[r2SCAN] strontium magnesium germanide SrMg5Ge3 (space group Pnma): density = 3.59 g/cm³, energy above the lowest-energy combination of other phases = 5 meV atom⁻¹, energy of cohesion = 2.89 eV per atom
[r2SCAN+rVV10] tin iridium oxide SnIr2O7 (space group P42/mmc): density = 7.83 g/cm³, energy above the lowest-energy combination of other phases = 272 meV atom⁻¹, energy of cohesion = 4.77 eV per atom, density of states at the Fermi energy = 0.30 per eV per atom
[r2SCAN] titanium niobium selenide Ti3NbSe2 (space group P4mm): density = 5.71 g/cm³, energy above the lowest-energy combination of other phases = 62 meV atom⁻¹, energy of cohesion = 5.09 eV per atom, density of states at the Fermi energy = 0.71 per eV per atom
[r2SCAN] magnesium titanium oxide MgTi3O6 (space group R3): density = 4.26 g/cm³, energy above the lowest-energy combination of other phases = 16 meV atom⁻¹, energy of cohesion = 6.47 eV per atom, density of states at the Fermi energy = 0.25 per eV per atom
[r2SCAN] magnesium zinc molybdenum nitride MgZnMo2N4 (space group P-3m1): density = 7.22 g/cm³, energy above the lowest-energy combination of other phases = 11 meV atom⁻¹, energy of cohesion = 4.94 eV per atom
[r2SCAN+U+rVV10] FeSb3O6 (space group P-1): density = 5.23 g/cm³, energy above the lowest-energy combination of other phases = 65 meV atom⁻¹
[r2SCAN] ZrMnSn (space group P4/nmm): density = 7.17 g/cm³, energy of cohesion = 4.46 eV per atom, density of states at the Fermi energy = 0.488 per eV per atom
[rev-vdW-DF2] YInTeSe (space group R3m): density = 5.54 g/cm³, energy above the lowest-energy combination of other phases = 33 meV atom⁻¹
[r2SCAN] lutetium zirconium oxide Lu2Zr2O7 (space group Amm2): density = 7.82 g/cm³, energy above the lowest-energy combination of other phases = 96 meV atom⁻¹, energy of cohesion = 7.35 eV per atom
[r2SCAN+U] SrMnO2(SO4) (space group Pnma): density = 3.60 g/cm³, energy above the lowest-energy combination of other phases = 150 meV atom⁻¹
[r2SCAN+rVV10] alpha-germanium monoselenide (space group Pnma): density = 5.30 g/cm³, energy of cohesion = 3.59 eV per atom [measured: density 5.52 g/cm³ (orthorhombic), cohesive energy 642 kJ/mol (heats of formation)]
[r2SCAN] CrVSiO4F (space group C2/c): density = 3.83 g/cm³, energy above the lowest-energy combination of other phases = 81 meV atom⁻¹, energy of cohesion = 5.81 eV per atom, density of states at the Fermi energy = 0.51 per eV per atom
[r2SCAN+U] LiNiOF (space group Pmc21): density = 4.58 g/cm³, energy above the lowest-energy combination of other phases = 230 meV atom⁻¹
[r2SCAN] orthorhombic perovskite ScVO3: density = 4.66 g/cm³, energy above the lowest-energy combination of other phases = 40 meV atom⁻¹, energy of cohesion = 6.66 eV per atom
[r2SCAN] gallium ruthenium oxide GaRuO4 (space group I41md): density = 6.30 g/cm³, energy above the lowest-energy combination of other phases = 4 meV atom⁻¹, energy of cohesion = 4.88 eV per atom
[r2SCAN] barium titanium gallium nitride BaTi5GaN2 (space group Cmcm): density = 4.62 g/cm³, energy above the lowest-energy combination of other phases = 88 meV atom⁻¹, energy of cohesion = 5.26 eV per atom, density of states at the Fermi energy = 0.61 per eV per atom
[r2SCAN] iron boride Fe5B3 (space group I4/mcm): density = 7.22 g/cm³, energy above the lowest-energy combination of other phases = 12 meV atom⁻¹, energy of cohesion = 5.48 eV per atom, density of states at the Fermi energy = 0.46 per eV per atom
[r2SCAN] gold tantalum fluoride Au2TaF3 (space group C2/c): density = 10.95 g/cm³, energy above the lowest-energy combination of other phases = 74 meV atom⁻¹, energy of cohesion = 4.93 eV per atom, density of states at the Fermi energy = 0.18 per eV per atom
[r2SCAN] bismuth aluminum oxide BiAlO3 (space group Pcca): density = 7.06 g/cm³, energy above the lowest-energy combination of other phases = 46 meV atom⁻¹, energy of cohesion = 5.13 eV per atom [measured: BiAlO3 (perovskite, R3c): density 8.201 g/cm³ (from unit-cell volume)]
[r2SCAN+rVV10] tungsten zinc arsenide WZn3As4 (space group P-1): density = 7.67 g/cm³, energy above the lowest-energy combination of other phases = 102 meV atom⁻¹, energy of cohesion = 3.28 eV per atom, density of states at the Fermi energy = 0.17 per eV per atom
[r2SCAN] Ba2YRuO6 (space group Fm-3m): density = 6.39 g/cm³, energy above the lowest-energy combination of other phases = -70 meV atom⁻¹, energy of cohesion = 5.91 eV per atom
[r2SCAN] InAlB2O6 (space group C2/c): density = 5.16 g/cm³, energy of cohesion = 6.11 eV per atom
[r2SCAN+rVV10] GaTiSbO6 (space group Imm2): density = 5.84 g/cm³, energy above the lowest-energy combination of other phases = -2 meV atom⁻¹
[r2SCAN] niobium gallium boride NbGa3B2 (space group P-3m1): density = 6.29 g/cm³, energy above the lowest-energy combination of other phases = 224 meV atom⁻¹, energy of cohesion = 4.71 eV per atom, density of states at the Fermi energy = 0.33 per eV per atom
[r2SCAN+rVV10] tantalum telluride Ta3Te5 (space group P21/m), spin-paired calculation: density = 8.94 g/cm³, energy of cohesion = 5.08 eV per atom, density of states at the Fermi energy = 0.715 per eV per atom
[r2SCAN] Fe3Co4 intermetallic (space group R-3): density = 8.43 g/cm³, energy above the lowest-energy combination of other phases = 12 meV atom⁻¹, energy of cohesion = 4.88 eV per atom, density of states at the Fermi energy = 0.60 per eV per atom
[r2SCAN] barium strontium hafnium nitride BaSrHf2N4 (space group P21/m): density = 7.68 g/cm³, energy above the lowest-energy combination of other phases = 0 meV atom⁻¹, energy of cohesion = 6.06 eV per atom
[r2SCAN+rVV10] MgV2Se4 (space group C2/m): density = 5.12 g/cm³, energy above the lowest-energy combination of other phases = 46 meV atom⁻¹, energy of cohesion = 4.31 eV per atom
[r2SCAN+rVV10] magnesium gold sulfide MgAu2S2 (space group P3121): density = 7.33 g/cm³, energy above the lowest-energy combination of other phases = 70 meV atom⁻¹, energy of cohesion = 3.76 eV per atom
[r2SCAN] hafnium tin niobium oxide Hf2Sn4Nb2O13 (space group C2): density = 6.70 g/cm³, energy above the lowest-energy combination of other phases = 89 meV atom⁻¹, energy of cohesion = 6.10 eV per atom
[r2SCAN] CrNi2Ir (space group I-4m2): density = 12.57 g/cm³, energy above the lowest-energy combination of other phases = 42 meV atom⁻¹, energy of cohesion = 5.06 eV per atom, density of states at the Fermi energy = 0.79 per eV per atom
[r2SCAN] niobium cobalt boride Nb2CoB2 (space group P4/mbm): density = 7.81 g/cm³, energy above the lowest-energy combination of other phases = 18 meV atom⁻¹, energy of cohesion = 6.66 eV per atom, density of states at the Fermi energy = 0.31 per eV per atom